Simulation summary

1. CuAuAl2O4 (P-6m2): r2SCAN centre of the most intense infrared absorption band 497 cm^-1, intensity of the strongest IR band 3281 km/mol, total IR intensity 5570 km/mol, highest polar longitudinal optical phonon frequency 851 cm^-1
2. MoO(PO4) (Pnma): r2SCAN+U and HSE06 centre of the most intense infrared absorption band 986 cm^-1, intensity of the strongest IR band 2489 km/mol, total IR intensity 8793 km/mol, highest polar longitudinal optical phonon frequency 1189 cm^-1
3. CaSeO3 (P21/c): r2SCAN centre of the most intense infrared absorption band 732 cm^-1, intensity of the strongest IR band 634 km/mol, total IR intensity 2753 km/mol, highest polar longitudinal optical phonon frequency 859 cm^-1
4. CuAlSnS4 (Imma): r2SCAN centre of the most intense infrared absorption band 304 cm^-1, intensity of the strongest IR band 675 km/mol, total IR intensity 2785 km/mol, highest polar longitudinal optical phonon frequency 419 cm^-1
5. Ca2ZrVO6 (P21/c): r2SCAN+U and HSE06 centre of the most intense infrared absorption band 249 cm^-1, intensity of the strongest IR band 1849 km/mol, total IR intensity 15491 km/mol, highest polar longitudinal optical phonon frequency 787 cm^-1
6. SrTb2O4 (Pnma): r2SCAN centre of the most intense infrared absorption band 249 cm^-1, intensity of the strongest IR band 1798 km/mol, total IR intensity 5515 km/mol, highest polar longitudinal optical phonon frequency 622 cm^-1
7. 2H-barium nickel trioxide (P63/mmc): r2SCAN+U centre of the most intense infrared absorption band 488 cm^-1, intensity of the strongest IR band 1507 km/mol, total IR intensity 2708 km/mol, highest polar longitudinal optical phonon frequency 668 cm^-1
8. lanthanum calcium borate (CaLa2B10O19) (C2): r2SCAN centre of the most intense infrared absorption band 1406 cm^-1, intensity of the strongest IR band 3900 km/mol, total IR intensity 31338 km/mol, highest polar longitudinal optical phonon frequency 1520 cm^-1
9. CdRh2O4 (Fd-3m): r2SCAN centre of the most intense infrared absorption band 519 cm^-1, intensity of the strongest IR band 2810 km/mol, total IR intensity 3458 km/mol, highest polar longitudinal optical phonon frequency 622 cm^-1
10. TbBi2O4Cl (P4/mmm): r2SCAN centre of the most intense infrared absorption band 277 cm^-1, intensity of the strongest IR band 4233 km/mol, total IR intensity 6834 km/mol, highest polar longitudinal optical phonon frequency 547 cm^-1
11. cadmium selenate (CdSeO4) (Pmn21): r2SCAN centre of the most intense infrared absorption band 798 cm^-1, intensity of the strongest IR band 651 km/mol, total IR intensity 2636 km/mol, highest polar longitudinal optical phonon frequency 949 cm^-1
12. CdAu2F8 (P4/mcc): r2SCAN centre of the most intense infrared absorption band 564 cm^-1, intensity of the strongest IR band 680 km/mol, total IR intensity 1977 km/mol, highest polar longitudinal optical phonon frequency 632 cm^-1